Computed values

| Formula | Space group | Case | Method | Energy of substitution [eV] |
|---|---|---|---|---|
| monoclinic Hf3Ge3N8 | C2 | gallium dopant on a germanium site (site 1 of 2), 1 in every 6 substituted | PET-OMat-S (machine-learned potential) | -0.06 |